DFT results

r2SCAN meta-GGA gives RhZnF₆(0001) (R3̄) (half a plane of Zn termination above 3 F) an outward displacement of the outermost Zn atoms relative to the slab centre of -2.00 Å.
r2SCAN meta-GGA predicts that CuAg₂YF₈(001) (P1̄) (half a plane of Cu termination above F) has an outward displacement of the outermost Cu atoms relative to the slab centre of -0.31 Å.
r2SCAN meta-GGA gives rock-salt thulium arsenide(110) (TmAs termination above TmAs) an outward displacement of the outermost Tm atoms relative to the slab centre of -0.21 Å and an outward displacement of the outermost As atoms relative to the slab centre of 0.09 Å.
r2SCAN meta-GGA gives ZnB₃O₇H₃(100) (P2₁/c) (O termination above BH) an outward displacement of the outermost O atoms relative to the slab centre of -0.16 Å.